| compound | space group | functional | ωp [eV] | rms electron group velocity at EF [×10⁵ m/s] | ρ0λ product [×10⁻¹⁶ Ω m²] |
|---|---|---|---|---|---|
| Rh₂TiAl | No. 225 | r2SCAN | 3.63 | 3.14 | 12.4 |